MnIr₃ in P2/m was studied in r2SCAN, where its mean distance from the Mn site to its 12 nearest neighbours equals 2.710 Å.
Within r2SCAN, Mn₂Fe₇ in P3̄1m (remark: not the ground state; doubtful: the cells may be in different spin or electronic states, so their differences needn't come from the stated change) is found to have a mean distance from the Mn site to its 12 nearest neighbours of 2.419 Å.
Fe₂Pt₃Mn in C2/m was studied in r2SCAN (remark: not the ground state), where its mean distance from the Mn site to its 12 nearest neighbours equals 2.741 Å.